Computed values

CaTiTeO6 [No. 149]
functional: DFT-r2SCAN
average Bader volume of Ca: 12.4 Å^3
average Bader volume of Ti: 6.8 Å^3
average Bader volume of Te: 8.4 Å^3
average Bader volume of O: 14.6 Å^3

Ca3RhCu3 [C2/m]
functional: DFT-r2SCAN
average Bader volume of Ca: 15.2 Å^3
average Bader volume of Rh: 26.4 Å^3
average Bader volume of Cu: 25.7 Å^3

InAl2SnS6 [No. 15]
functional: DFT-r2SCAN
average Bader volume of In: 15.5 Å^3
average Bader volume of Al: 5.3 Å^3
average Bader volume of Sn: 17.8 Å^3
average Bader volume of S: 29.5 Å^3

Cs2AuHCl6 [No. 139]
functional: r2SCAN+rVV10
average Bader volume of Cs: 37.3 Å^3
average Bader volume of Au: 19.0 Å^3
average Bader volume of H: 2.5 Å^3
average Bader volume of Cl: 29.8 Å^3

Ca3DySb3 [No. 9]
functional: r2SCAN+rVV10
average Bader volume of Ca: 15.1 Å^3
average Bader volume of Dy: 19.4 Å^3
average Bader volume of Sb: 46.8 Å^3

K2Zn2AsP [P-6m2]
functional: r2SCAN+rVV10
average Bader volume of K: 21.3 Å^3
average Bader volume of Zn: 19.1 Å^3
average Bader volume of As: 34.4 Å^3
average Bader volume of P: 33.2 Å^3

C9H6N3O7Tb [No. 2]
functional: r2SCAN+rVV10
average Bader volume of Tb: 13.5 Å^3
average Bader volume of C: 7.8 Å^3
average Bader volume of O: 15.9 Å^3
average Bader volume of N: 13.7 Å^3
average Bader volume of H: 3.9 Å^3

Sc3Rh2Si3 [Cmcm]
functional: DFT-r2SCAN
average Bader volume of Sc: 11.2 Å^3
average Bader volume of Rh: 21.5 Å^3
average Bader volume of Si: 18.9 Å^3

NaAm5Se8 [I-4]
functional: r2SCAN+rVV10
average Bader volume of Na: 9.1 Å^3
average Bader volume of Am: 20.4 Å^3
average Bader volume of Se: 28.6 Å^3

Mg6GaAl2 [No. 15]
functional: DFT-r2SCAN
average Bader volume of Mg: 11.7 Å^3
average Bader volume of Ga: 46.1 Å^3
average Bader volume of Al: 34.2 Å^3

Fe2Rh6Pt [No. 12]
functional: DFT-r2SCAN
average Bader volume of Fe: 9.9 Å^3
average Bader volume of Rh: 14.4 Å^3
average Bader volume of Pt: 16.6 Å^3

Sn6TeSe3S2 [No. 12]
functional: r2SCAN+rVV10
average Bader volume of Sn: 24.1 Å^3
average Bader volume of Te: 36.5 Å^3
average Bader volume of Se: 30.1 Å^3
average Bader volume of S: 27.3 Å^3